Calculated properties

With PBEsol, we obtain for ordered Mg0.4Zn0.6O (space group Imm2) ((010) biaxial strain, ε = -0.5%) a longest center-to-vertex distance in the Zn coordination polyhedron of 1.980 Å and a relative change in the (010) interplanar spacing of 0.471 %.
With PBE, we obtain for MgZnO2 (space group Pmn21) a longest center-to-vertex distance in the Zn coordination polyhedron of 2.018 Å.
Calculations on ordered Cd0.75Zn0.25S0.25Se0.75 (space group Pm) ((001) biaxial strain, ε = +0.8%) with PBE yield a longest center-to-vertex distance in the Zn coordination polyhedron of 2.558 Å and a relative change in the (001) interplanar spacing of -0.792 %.
With PBEsol, we obtain for MgZn2O3 (space group Cmc21) a longest center-to-vertex distance in the Zn coordination polyhedron of 1.988 Å.
With PBE, we obtain for ordered Cd0.25Zn0.75O (space group Cm) ((001) biaxial strain, ε = +1.5%) a longest center-to-vertex distance in the Zn coordination polyhedron of 2.072 Å and a relative change in the (001) interplanar spacing of -1.693 %.
With PBEsol, we obtain for Zn6MgO7 (space group C2/m) (-2.4% uniaxial deformation along [010]) a longest center-to-vertex distance in the Zn coordination polyhedron of 2.172 Å and an average lateral strain of 0.759 %.
Calculations on sanmartinite (WZnO4) (+1% uniaxial deformation along [010]) with PBE yield a longest center-to-vertex distance in the Zn coordination polyhedron of 2.295 Å and an average lateral strain of -0.267 %.
With PBE, we obtain for Zn3SO2 (space group Cmc2_1) a longest center-to-vertex distance in the Zn coordination polyhedron of 2.024 Å.
With PBE, we obtain for Hg2Zn2SeTe3 (space group Pm) (-2% biaxial strain in the (001) plane) a longest center-to-vertex distance in the Zn coordination polyhedron of 2.724 Å and a relative change in the (001) interplanar spacing of 1.400 %.
With PBEsol, we obtain for CdMnZnS3 (space group Imm2) (-0.75% biaxial strain in the (001) plane) a longest center-to-vertex distance in the Zn coordination polyhedron of 2.334 Å and a relative change in the (001) interplanar spacing of 0.991 %.
Calculations on Zn2CdMg3O6 (space group Cm) (+1.5% uniaxial deformation along [010]) with PBEsol yield a longest center-to-vertex distance in the Zn coordination polyhedron of 2.009 Å and an average lateral strain of -0.558 %.
With PBE, we obtain for ZnSiN2 (space group P2_1/c) ((001) biaxial strain, ε = -1.5%) a longest center-to-vertex distance in the Zn coordination polyhedron of 2.103 Å and a relative change in the (001) interplanar spacing of 0.971 %.
With PBEsol, we obtain for ordered Cd0.5Zn0.5WO4 (space group P2) (+1.2% uniaxial deformation along [100]) a longest center-to-vertex distance in the Zn coordination polyhedron of 2.306 Å and an average lateral strain of -0.409 %.
With PBE, we obtain for ZnCdMgO3 (space group Cm) ((001) biaxial strain, ε = -3%) a longest center-to-vertex distance in the Zn coordination polyhedron of 2.021 Å and a relative change in the (001) interplanar spacing of 3.059 %.
With PBEsol, we obtain for SnZnMgO4 (space group Imma) a longest center-to-vertex distance in the Zn coordination polyhedron of 2.106 Å.
Calculations on ordered Mg0.2Cd0.4Zn0.4O (space group C2/m) (-1.5% uniaxial deformation along [100]) with PBE yield a longest center-to-vertex distance in the Zn coordination polyhedron of 2.329 Å and an average lateral strain of 0.547 %.